Calculations on a germanium atom occupying a copper lattice site in AlCuPt$_{2}$ (No. 123) (1 in every 8 substituted) with DFT-LDA (remark: doubtful: it includes the strain energy of another functional's geometry) yield a substitutional energy of 0.4 eV.
With DFT-LDA, we obtain for a bismuth atom occupying an antimony lattice site (next to 6 Se) in Sb$_{2}$Se$_{2}$Te (No. 160) (1 in every 14 substituted) (remark: doubtful: it includes the strain energy of another functional's geometry) a substitutional energy of -0.3 eV.
With r²SCAN+SOC, we obtain for Sn substituting for Bi in Ti2Bi (I4/mmm) (1 in 10) (remark: doubtful: it includes the strain energy of another functional's geometry) a substitutional energy of -0.4 eV.
Calculations on an indium atom occupying a gallium lattice site in ordered Ga$_{0.25}$Al$_{0.75}$N (No. 4) (1 in every 4 substituted) with optB88-vdW (remark: doubtful: it includes the strain energy of another functional's geometry) yield a substitutional energy of 1.6 eV.
Calculations on Ge substituting for As (7-fold site) in CaAs2 (Pnma) (1 in 16) with HSE (remark: doubtful: it includes the strain energy of another functional's geometry) yield a substitutional energy of 0.7 eV.
With r²SCAN, we obtain for a nitrogen atom occupying an oxygen lattice site (site 1 of 2) in SrBa$_{2}$O$_{3}$ (No. 70) (1 in every 12 substituted) a substitutional energy of 5.2 eV.
Calculations on a gold atom occupying an iron lattice site (next to 4 Fe and 4 Ga) in D03 GaFe$_{3}$ (1 in every 24 substituted) with optPBE-vdW (remark: doubtful: it includes the strain energy of another functional's geometry) yield a substitutional energy of 0.5 eV.
With SevenNet-0 (machine-learned potential), we obtain for Si substituting for Ge in BaAl2Ge2 (I4/mmm) (1 in 10) (remark: doubtful: it relaxed to a cell whose proportions differ from the given one's by over 8%) a substitutional energy of 0.2 eV.
With r²SCAN+rVV10, we obtain for an aluminum atom occupying a germanium lattice site (site 2 of 3) in Ge$_{3}$Sb$_{2}$SeTe$_{5}$ (No. 1) (1 in every 9 substituted) a substitutional energy of -0.5 eV.
With MACE-MPA-0 (machine-learned potential), we obtain for a germanium atom occupying an indium lattice site in In$_{2}$Hf (No. 123) (1 in every 16 substituted) a substitutional energy of -0.2 eV.
With GGA-PBEsol, we obtain for a barium atom occupying a lanthanum lattice site in GaPt$_{3}$La$_{2}$Si$_{4}$ (No. 21) (1 in every 6 substituted) a substitutional energy of 1.5 eV.
Calculations on W substituting for Hf (site 3 of 4) in Hf4TaNb3N8 (Pm) (1 in 8) with SG4 (remark: doubtful: it includes the strain energy of another functional's geometry) yield a substitutional energy of 3.2 eV.
Calculations on a sulfur atom occupying a chlorine lattice site in a sheet of TlOCl (1 in every 8 substituted) with r²SCAN yield a substitutional energy of 2.3 eV.
With AM05, we obtain for In substituting for Hg (site 1 of 2) in MgHg3Se4 (I-42m) (1 in 12) a substitutional energy of -0.2 eV.
With PET-OMAD-S (machine-learned potential), we obtain for a molybdenum atom occupying a vanadium lattice site in VInCd$_{2}$As$_{4}$ (No. 82) (1 in every 4 substituted) a substitutional energy of 0.7 eV.
Calculations on a phosphorus atom occupying a nitrogen lattice site in K$_{2}$N$_{2}$F (No. 2) (1 in every 14 substituted) with SOGGA (remark: doubtful: it includes the strain energy of another functional's geometry) yield a substitutional energy of 0.7 eV.
With HSE, we obtain for a tantalum atom occupying a zirconium lattice site in Pd$_{9}$Zr$_{2}$Ca (No. 123) (1 in every 4 substituted) a substitutional energy of 1.4 eV.
Calculations on a selenium atom occupying a sulfur lattice site in LuSBr (No. 59) (1 in every 8 substituted) with DFT-LDA (remark: doubtful: it includes the strain energy of another functional's geometry) yield a substitutional energy of 0.7 eV.
Calculations on an aluminum atom occupying a gallium lattice site (site 2 of 3) in Ga$_{2}$InAs$_{3}$ (No. 25) (1 in every 8 substituted) with PET-OMat-S (machine-learned potential) yield a substitutional energy of -0.3 eV.
With MS-PBEl, we obtain for a nitrogen atom occupying a carbon lattice site (next to 3 Hf and 3 V) in VHf$_{2}$C$_{3}$ (No. 164) (1 in every 12 substituted) a substitutional energy of -1.4 eV.
Calculations on Pb substituting for Al in AgAlGeO4 (I-4) (1 in 5) with r²SCAN+rVV10 yield a substitutional energy of 6.7 eV.
With HSE, we obtain for In substituting for Co in B20 CoSi (P213) (1 in 16) (remark: doubtful: it includes the strain energy of another functional's geometry) a substitutional energy of 4.9 eV.
Calculations on As substituting for Ge (7-fold site) in Y2PtAl6Ge4 (R-3m) (1 in 16) with PET-OMat-S (machine-learned potential) yield a substitutional energy of -0.4 eV.
With GGA-PBEsol, we obtain for a lead atom occupying an indium lattice site in InAu$_{6}$ (No. 123) (1 in every 4 substituted) a substitutional energy of 0.9 eV.